Calculated properties

We ran DFT-r2SCAN on Rh8B in Fm-3m and found that its formation enthalpy is -0.01 eV per atom.
We ran DFT-r2SCAN on Co3CrO4(OH)4 in P212121 and found that its calculated minimum direct band gap is 1.42 eV.
When Mn2Bi2Se5 in P-3m1 is calculated with DFT-r2SCAN, the formation enthalpy is -0.62 eV per atom.
When GaGdLi in P-62m is calculated with DFT-r2SCAN, the calculated energy band gap is 0.00 eV.
We ran DFT-r2SCAN on YCoNi in Imma and found that its density is 7.46 g/cc, its E_compound − E_competing phases is 60 meV per atom, its cohesive energy of the solid is 4.71 eV per atom and its N(EF) is 0.71 per eV per atom.
We ran DFT-HSE06 on TaCuRb2S4 in Fddd and found that its calculated minimum direct band gap is 3.60 eV.
We ran DFT-PBE on Ca2BaTe3 in Cmcm and found that its net magnetic moment μ is 0.00 Bohr magnetons per atom.
We ran r2SCAN+U on FeHgCsF6 in F-43m and found that its largest site-resolved magnetic moment is 4.08 Bohr magnetons, its μ0M is 0.00 T and its energy by which FM order is favored over the best competing order is -17.4 meV per magnetic atom.